DFT results

| Compound | Symmetry | Case | Method | Remark | Zero-phonon transition energy for hole capture by the q = -1 defect [eV] | Classical barrier height E_b for nonradiative h⁺ capture at q = -1 [eV] | Vertical emission energy for radiative hole capture by the -1 state [eV] |
|---|---|---|---|---|---|---|---|
| Hf3TiO8 | I-42m | antisite Ti on the Hf sublattice (TiHf), 4d site at (0, 0.5, 0.25) | r²SCAN with HSE06 band edges | further charges may be stable | 4.23 | 2.94 | 3.30 |